Simulation summary

- ZnAlSiP3 [Cm]: LAK formation energy from the elements -0.5 eV per atom
- Cu2HfO5 [P1]: r²SCAN (remark: the magnetic order is undecided) largest site-resolved magnetic moment 0.60 μB, magnetization 0.06 T, unsigned degree of spin polarisation at EF 3 %
- Cu2FeRh3O7 [R3m]: r2SCAN+U energy gain ΔE of the lowest spin order identified, collinear or noncollinear, vs. the candidate's own order 25.9 meV per magnetic atom, non-collinear energy gain ΔE at fixed cell and atomic positions 25.9 meV per magnetic atom, stabilisation energy of non-collinear magnetic order with respect to the lowest-energy collinear order 22.5 meV per magnetic atom, EFM − E_min (minimum over collinear and non-collinear orders) 334 meV per magnetic atom
- TiMnCo4Ge2 [I41/amd], double counting: fixed, kelvin: 600: r2SCAN+DMFT at 600 K with a fixed double counting, paramagnetic charge gap of the paramagnetic DMFT solution 0.0 eV, maximum persistent local magnetic moment along one axis in the paramagnetic state (DMFT) 3.41 μB, largest DMFT instantaneous local moment m_inst along the spin quantisation axis 3.59 μB
- Mn2NiAl3 [P-3m1], double counting: fixed, bands: r2scan, kelvin: 600: r2SCAN+DMFT at 600 K with a fixed double counting, paramagnetic charge gap of the paramagnetic DMFT solution 0.0 eV, maximum persistent local magnetic moment along one axis in the paramagnetic state (DMFT) 1.65 μB, largest DMFT instantaneous local moment m_inst along the spin quantisation axis 2.40 μB
- V6Mo13N20 [P-31m]: r²SCAN ρ 7.89 g/cm3, ΔE vs. competing phases 106 meV/atom, cohesive energy (E_coh) 5.75 eV per atom, total DOS at the Fermi energy 0.30 per eV per atom
- NaMnCuAsTe [P3m1]: r²SCAN ρ 5.06 g/cm3, ΔE vs. competing phases 87 meV/atom, cohesive energy (E_coh) 3.15 eV per atom, total DOS at the Fermi energy 0.31 per eV per atom
- InNbRuS5 [I41/amd]: r2SCAN+rVV10 (remark: the magnetic order is undecided) magnetic moment 0.0 μB/atom